First-principles data

HSE gives one Si atom replacing C in the vicinity of the Al₂O₃/4H-SiC(0001) interface (4H-SiC(000-1) C face against Al₂O₃, interface 2, 3.2 Å into the 4H-SiC, 4 Si nearest neighbours) (remark: one site in one model; this method missed its lab check) an effective Hubbard correlation energy U of the defect at charge +1 of 0.53 eV, an effective Hubbard correlation energy U of the defect at charge 0 of 2.58 eV and an effective Hubbard correlation energy U of the defect at charge -1 of -1.09 eV.

TASK predicts that V_P near the Al₂O₃/InP(001) interface with In termination (1.9 Å into the InP from interface 2, the lower cation-terminated (001) face of InP against Al2O3, at a site bonded to 4 In) (remark: one site in one model; the defect moves or rebonds away from this site; includes a wider rearrangement of the stack; the same calculation in HSE06 missed its lab check) has an effective Hubbard correlation energy U of the defect at charge +2 of -0.37 eV, an effective Hubbard correlation energy U of the defect at charge +1 of 1.08 eV and an effective Hubbard correlation energy U of the defect at charge 0 of 0.30 eV.

HISS gives an O vacancy near the interface of HfSiO4 on Si(001) (7.4 Å into the amorphous HfSiO4 from interface 2, the lower (001) face of Si against HfSiO4, at a site bonded to 1 Hf + 1 Si) (remark: one site in one model; not converged with the cell's size; a lower structure may be missing; the same calculation in HSE06 missed its lab check) an effective Hubbard correlation energy U of the defect at charge +1 of -0.39 eV.

r²SCAN gives a near-interface Si vacancy in Si₂N₂O/Si(001) (5.0 Å into the Si from interface 2, Si coordination 4) (remark: one site in one model; a nearby site is lower; a lower state of another sort isn't counted; the carrier is trapped on other atoms nearby; the same calculation in HSE06 missed its lab check) an effective Hubbard correlation energy U of the defect at charge -1 of 0.53 eV.

HISS predicts that H interstitial near the Si₃N₄–Si(111) interface (z = 0.6 Å into a-Si₃N₄ (z = 0 at interface 1), nearest bonded atoms 1 N at q = +1 and 1 Si at q = -1) (remark: one site in one model; its rebonding leaves an atom further out short of a bond; the same calculation in HSE06 missed its lab check) has an effective Hubbard correlation energy U of the defect at charge 0 of -0.94 eV.

HISS gives a near-interface V_Ga at HfO₂/GaN(0001) (0.9 Å inside GaN from its Ga-polar (0001) interface with HfO₂ (interface 1), bonded to 3 N and 1 O) (remark: one site in one model; the same calculation in HSE06 missed its lab check) an effective Hubbard correlation energy U of the defect at charge -2 of 0.43 eV.

HISS gives an H interstitial near the interface of fully strained Al₀.₅Ga₀.₅N on GaN(0001) (5.1 Å from interface 2 toward the GaN bulk, N-polar GaN(000-1) in contact with Al₀.₅Ga₀.₅N, +1 charge state bonded to 1 N, -1 charge state bonded to 3 Ga) (remark: one site in one model; its depth differs with its charge; the same calculation in HSE06 missed its lab check) an effective Hubbard correlation energy U of the defect at charge 0 of -1.99 eV.

HISS predicts that O interstitial near the interface of SiO₂ on the (0001) and (000-1) faces of 4H-SiC, model 3 (0.3 Å into the 4H-SiC from interface 1, the Si face, (0001), of 4H-SiC against SiO2, bonded to 2 Si at charge 0, bonded to 2 Si at charge -2) (remark: one site in one model; the defect moves or rebonds away from this site; its depth differs with its charge; the same calculation in HSE06 missed its lab check) has an effective Hubbard correlation energy U of the defect at charge -1 of -0.52 eV.

HSE gives interstitial H near SiO₂ on polar Al₀.₂₅Ga₀.₇₅N faces (2.4 Å into the amorphous SiO2 from interface 1, the metal face, (0001), of Al0.25Ga0.75N against SiO2, bonded to 1 O at charge +1, bonded to 1 Al + 1 Si at charge -1) (remark: one site in one model; the H stays a proton, with its electrons on the stack's own atoms; its depth differs with its charge; this method missed its lab check) an effective Hubbard correlation energy U of the defect at charge 0 of -2.06 eV.

r²SCAN predicts that interstitial O₂ in amorphous Ga-Zn-O (Ga:Zn = 1:1) (adjacent to a void, where the 0 charge state is a spin-triplet O₂ molecule with one O coordinated to Zn at 2.36 Å and the other to no cation) (remark: a learned potential made the glass; not checked against measurements, and a related check on crystals missed; one site in one model) has a correlation energy U including structural relaxation of 0.22 eV.

TASK predicts that interstitial O near the SiO₂/GaN(1-100) interface (amorphous SiO₂ layer, 0.5 Å away from interface 1, bonded to 2 silicon atom(s) when the charge is 0 and 2 when it is -2) (remark: one site in one model; the defect moves or rebonds away from this site; not converged with the cell's size; the same calculation in HSE06 missed its lab check) has an effective Hubbard correlation energy U of the defect at charge -1 of -0.67 eV.

HSE predicts that an O vacancy near an interface of the Hf₀.₅Zr₀.₅O₂/SiO₂/Si(001) stack (interface 4 (bottom Si(001) face against a-SiO₂), d = 2.2 Å into the SiO₂, site bonded to 2 Si atoms) (remark: one site in one model; a nearby site is lower; a lower state of another sort isn't counted; this method missed its lab check) has an effective Hubbard correlation energy U of the defect at charge +1 of 0.29 eV.

r²SCAN predicts that an N dangling bond (backed by two Si) near the interface of Si3N4 on GaN(1-100) (a-Si₃N₄ side of interface 1, d = 1.5 Å) (remark: one site in one model; the same calculation in HSE06 missed its lab check) has an effective Hubbard correlation energy U of the defect at charge 0 of 0.99 eV.

TASK predicts that interstitial O near the interface of amorphous Al2O3 on amorphous InGaZn4O7 (4.4 Å into the amorphous Al2O3 from interface 1, bonded to 3 Al at charge +2, bonded to 4 Al at charge -2) (remark: one site in one model; the defect moves or rebonds away from this site; the same calculation in HSE06 missed its lab check) has an effective Hubbard correlation energy U of the defect at charge -1 of -0.72 eV.

HISS predicts that an Al vacancy near the interface of pseudomorphic Al0.25Ga0.75N on GaN(0001) (1.0 Å into the Al0.25Ga0.75N from interface 2, the N face, (000-1), of GaN against Al0.25Ga0.75N, at a site bonded to 4 N) (remark: one site in one model; the same calculation in HSE06 missed its lab check) has an effective Hubbard correlation energy U of the defect at charge -1 of 0.60 eV and an effective Hubbard correlation energy U of the defect at charge -2 of 0.43 eV.

r²SCAN gives H interstitial near the HfO₂–Ge(001) interface (1.2 Å into the Ge from interface 2, the lower (001) face of Ge against HfO2, bonded to 1 O at charge +1, bonded to 1 O at charge -1) (remark: one site in one model; includes a wider rearrangement of the stack; the H stays a proton, with its electrons on the stack's own atoms; its depth differs with its charge; the same calculation in HSE06 missed its lab check) an effective Hubbard correlation energy U of the defect at charge 0 of -0.44 eV.

HSE gives Ga on As's site near the interface of Al2O3 on cation-terminated In0.5Ga0.5As(001) (8.0 Å into the In0.5Ga0.5As from interface 1, the upper cation-terminated (001) face of In0.5Ga0.5As against Al2O3, at a site bonded to 2 Ga + 2 In) (remark: one site in one model; this method missed its lab check) an effective Hubbard correlation energy U of the defect at charge +1 of 0.25 eV, an effective Hubbard correlation energy U of the defect at charge 0 of 0.53 eV and an effective Hubbard correlation energy U of the defect at charge -1 of 0.34 eV.

TASK predicts that S on O's site near the interface of amorphous HfO2 on monolayer WS2 (1.3 Å into the amorphous HfO2 from interface 1, at a site bonded to 3 Hf) (remark: one site in one model; includes a wider rearrangement of the stack; the same calculation in HSE06 missed its lab check) has an effective Hubbard correlation energy U of the defect at charge +1 of -0.50 eV.

r²SCAN gives an O vacancy near the interface of amorphous Al2O3 on bixbyite In2O3(001) (4.0 Å into the amorphous Al2O3 from interface 1, at a site bonded to 3 Al) (remark: one site in one model; includes a wider rearrangement of the stack; not converged with the cell's size; a lower structure may be missing; the same calculation in HSE06 missed its lab check) an effective Hubbard correlation energy U of the defect at charge +1 of -0.93 eV.

HISS predicts that interstitial-type O defect near the boundary of non-crystalline Al₂O₃ on non-crystalline InGaZnO₄ (4.4 Å deep in the amorphous InGaZnO₄ measured from interface #1, number of bonds: 2 to O for charge +2 e, 2 to Ga and 1 to Zn for charge -2 e) (remark: one site in one model; the defect moves or rebonds away from this site; not converged with the cell's size; its depth differs with its charge; the same calculation in HSE06 missed its lab check) has an effective Hubbard correlation energy U of the defect at charge 0 of 1.23 eV.

r²SCAN predicts that an As vacancy near the interface of Al2O3 on As-terminated GaAs(001) (3.6 Å into the GaAs from interface 1, the upper As-terminated (001) face of GaAs against Al2O3, at a site bonded to 4 Ga) (remark: one site in one model; includes a wider rearrangement of the stack; the defect moves or rebonds away from this site; not converged with the cell's size; the same calculation in HSE06 missed its lab check) has an effective Hubbard correlation energy U of the defect at charge 0 of -0.19 eV.

HSE gives interstitial H near the Al₂SiO₅/GaN(0001) interface (a-Al₂SiO₅ on Ga-face GaN(0001), interface 1, 1.8 Å into the a-Al₂SiO₅, 1 O neighbours for q = +1, 1 Si for q = -1) (remark: one site in one model; includes a wider rearrangement of the stack; the H stays a proton, with its electrons on the stack's own atoms; not converged with the cell's size; its depth differs with its charge; this method missed its lab check) an effective Hubbard correlation energy U of the defect at charge 0 of -3.46 eV.

DD-PBE0 gives interstitial O₂ in amorphous Ga-Zn-O (Ga:Zn = 2:1) (averaged over sites lining the voids) (remark: a learned potential made the glass; not checked against measurements, and a related check on crystals missed) a correlation energy U including structural relaxation of 0.14 eV.

TASK predicts that P on Si's site near the interface of SiO2 on Si(001) (model 3) (distance to interface 2 = 1.5 Å, in a-SiO₂, O coordination number 4) (remark: one site in one model; includes a wider rearrangement of the stack; not converged with the cell's size; the same calculation in HSE06 missed its lab check) has an effective Hubbard correlation energy U of the defect at charge 0 of -0.11 eV.

TASK predicts that Sc on Hf's site near the interface of monoclinic HfO2(001) on amorphous SiO2 (in monoclinic HfO₂, 1.1 Å from interface 2, at a 7-O coordinated site) (remark: one site in one model; involves a charge at which the stack's own anions bond to each other; the same calculation in HSE06 missed its lab check) has an effective Hubbard correlation energy U of the defect at charge 0 of 0.26 eV.

HSE gives interstitial-type O defect near the boundary of non-crystalline ZrO₂ on non-crystalline Al₂O₃ (amorphous ZrO₂ layer, 5.3 Å away from interface 1, bonded to 3 zirconium atom(s) when the charge is +2 and 3 when it is -2) (remark: one site in one model; not converged with the cell's size; its depth differs with its charge; this method missed its lab check) an effective Hubbard correlation energy U of the defect at charge -1 of -1.19 eV.

HSE06 (relaxed in HSE06) gives O_i defect in amorphous In-Ga-Zn oxide, cation ratio In:Ga:Zn = 3:2:1 (site in which it sits as a peroxide ion with charge 0, the two O atoms having In neighbours at 2.11, 2.34, 2.56 Å and at 2.17, 2.26, 2.31 Å respectively) (remark: a learned potential made the glass; not checked against measurements, and a related check on crystals missed; one site in one model; a lower form exists; includes a lasting rearrangement of the glass) a correlation energy U including structural relaxation of -0.47 eV.

TASK predicts that interstitial H near the interface of HfO2 on Ga-terminated GaAs(001) (2.5 Å into the GaAs from interface 2, the lower cation-terminated (001) face of GaAs against HfO2, bonded to 1 As at charge +1, bonded to 1 Ga at charge -1) (remark: one site in one model; the same calculation in HSE06 missed its lab check) has an effective Hubbard correlation energy U of the defect at charge 0 of -0.92 eV.

HISS gives interstitial-type O defect near the boundary of non-crystalline Al₂O₃ on non-crystalline InGa₃Zn₂O₈ (0.2 Å from interface 1 inside amorphous Al₂O₃, coordinated by 1 Ga + 1 O in the +1 charge state and by 2 Ga + 1 Zn in the -2 state) (remark: one site in one model; its depth differs with its charge; the same calculation in HSE06 missed its lab check) an effective Hubbard correlation energy U of the defect at charge 0 of 0.81 eV and an effective Hubbard correlation energy U of the defect at charge -1 of -0.63 eV.

HSE predicts that an O atom in an interstitial position near the boundary between orthorhombic Hf₀.₅Zr₀.₅O₂(100) and amorphous SiO₂ (0.4 Å into the orthorhombic Hf0.5Zr0.5O2 from interface 1, bonded to 1 Hf + 2 O at charge +2, bonded to 1 Hf + 1 Si + 1 Zr at charge -2) (remark: one site in one model; the defect moves or rebonds away from this site; this method missed its lab check) has an effective Hubbard correlation energy U of the defect at charge -1 of -1.01 eV.

TASK gives a Ge vacancy near the interface of Al2O3 on Ge(001) (0.6 Å into the Ge from interface 1, the upper (001) face of Ge against Al2O3, at a site bonded to 2 Ge + 2 O) (remark: one site in one model; includes a wider rearrangement of the stack; the carrier is trapped on other atoms nearby; its rebonding leaves an atom further out short of a bond; not converged with the cell's size; the same calculation in HSE06 missed its lab check) an effective Hubbard correlation energy U of the defect at charge -1 of 1.00 eV.

TASK gives Zn on Hf's site near the interface of amorphous HfO2 on amorphous InGaZnO4 (0.5 Å into the amorphous HfO2 from interface 2, at a site bonded to 8 O) (remark: one site in one model; involves a charge at which the stack's own anions bond to each other; not converged with the cell's size; the same calculation in HSE06 missed its lab check) an effective Hubbard correlation energy U of the defect at charge -1 of -0.10 eV.